DFT results

[DFT (LDA)] BaCaZr2O6 in No. 123, at the lattice parameters of SrCaZr2O6: electron effective mass m* = 0.48 m₀
[PBE+D3] Ga3AlP3As in No. 8, +3% biaxial strain parallel to (001), zero out-of-plane strain: electron effective mass m* = 0.08 m₀
[DFT-PBEsol] W3MoO12 in Amm2, -3% uniaxial strain along [100], other dimensions held (remark: doubtful): electron effective mass m* = 0.23 m₀
[DFT-r2SCAN] BaSrTiZrO6 in F-43m: electron effective mass m* = 0.63 m₀